First-principles data

formula	space group	system	method	computed energy gap [eV]	expt.
Al5Cu	P-3m1, no. 164	-	HSE12s	0.00	-
ZrMgN2	R-3m, no. 166	-	HSE06	2.05	-
SnTiZnMgO6	R3, no. 146	-	HSE06	4.59	-
Ga2Ag2TeS3	C2, no. 5	-	AM05	0.82	-
Al2GaP3	C2221, no. 20	-	GW (G₀W₀@r²SCAN)	2.38	-
SrSiO3	Pm-3m	at 15 GPa	DD-r²SCANH	7.26	-
ZrRuCl6	P31m	-	TM	1.65	-
orthorhombic antimony selenide	Pnma, no. 62	-1% uniaxial strain parallel to [001]	HSE06+D3	1.37	unstrained Sb2Se3 (orthorhombic, Pnma): band gap 1.2 eV
SrZnAs	C2/m	on the lattice of SrZnP	DD-PBE0	0.80	-
SnGe3C2	Cm, no. 8	P = 8 GPa	HSE12s	0.00	-
TeO2 (tellurium dioxide)	Pmc21, no. 26	-	MGGAC	3.82	TeO2 (amorphous): optical gap 3.37 eV
LaYSeP	R3m	-	r2SCAN	0.00	-